Calculated properties

* H_i in a melt-quenched a-InGaZnO$_4$ model, dT/dt = -3 K/ps during the quench: r²SCAN (remark: a learned potential made the glass; not checked against measurements; the RPA puts such levels lower in energy; some of its traps are shallow in r2SCAN, and may ionise in a larger cell) standard deviation over sites of the transition level (+1/-1) 0.17 eV, standard deviation over sites of the transition level (+1/-1, after any downhill hop at each charge) 0.17 eV